rev-vdW-DF2 run on otherwise H-terminated Si(110), band of the antisymmetric Si-Cl stretch of Cl bonded to Si (2 modes per cell) at the reacting site after the step SiHCl3(g) → SiCl3* + H* (at two bonded surface atoms (bare Si and bare Si)), 1.3 nm² supercell (remark: the product may have lower forms) finished: mean length of the stretching bonds = 2.069 Å
r2SCAN+rVV10 run on a-SiO2 surface at a coverage of 4.1 OH/nm², band of the symmetric C-H stretch of CH2 bonded to two C (mixed with the symmetric C-H stretch of CH3 bonded to O; one mode per cell) at the reacting site after the step O-H* + Si(nPr)(OMe)3 → O-Si(nPr)(OMe)2* + MeOH, 1.5 nm² supercell (remark: one small patch, and a learned potential made the glass; the product may have lower forms) finished: mean length of the stretching bonds = 1.096 Å, Cartesian force constant between the bond's two atoms (along the bond) = 28.8 eV/Å², share of the named motion in the band = 61 %